{"formula": "CaPt₂In", "sg": "P6₃/mmc", "case": "Ca-site Zr, 1-in-8 replacement", "xc": "r2SCAN", "density of electronic states g(E) within roughly 0.4 eV on either side of the Fermi level [states/eV per atom]": 0.410}
{"formula": "YbZnSn", "sg": "P6₃mc", "case": "(10-10) facet, t_film = 4.0 Å", "xc": "r²SCAN+SOC", "remark": "doubtful: it includes the strain energy of another functional's geometry", "specific surface energy [J/m2]": 1.07}
{"formula": "Rb₃Na₂AuSb₂", "sg": "R-3m", "xc": "r2SCAN", "formation energy from the elements [eV/atom]": -0.59}
{"formula": "Ba₃RuN₃", "sg": "P6₃/m", "case": "(0001) facet, t_film = 10.9 Å", "xc": "LDA", "valence band maximum below the vacuum level [eV]": 1.59}